When Ru₂Pu [No. 227] is calculated with DFT (r2SCAN), the mean Bader basin volume (Pu) is 18.9 Å³ and the mean Bader basin volume (Ru) is 17.3 Å³. We ran DFT (r2SCAN) on Pt₂La₄O [No. 139] and found that its resistivity times mean free path along worst axis is 58.4 ×10⁻¹⁶ Ω m². When K3YAs2O6 [P-3m1] is calculated with DFT (r2SCAN), the r2SCAN gap without the coupling is 3.98 eV. We ran r²SCAN+U on WLa₂NaO₆ [No. 14] and found that its field gradient Vzz (Na) is -0.33 ×10²¹ V/m², its field gradient's asymmetry (Na) is 0.71, its quadrupole coupling size (Na) is 0.820 MHz, its highest NQR line (Na) is 0.443 MHz, its field gradient Vzz (La) is -13.1 ×10²¹ V/m² and its field gradient's asymmetry (La) is 0.45.